DFT results

crystal, space group, method, total magnetic moment per atom [μB per atom]
TiTa3C4, Pm-3m, r2SCAN, 0.00
NaH4BO4, P2, r2SCAN+rVV10, 0.00
La2Co4Ge3Sb, Amm2, r2SCAN, 0.39
Cu2AuZn, P4/nmm, r2SCAN, 0.00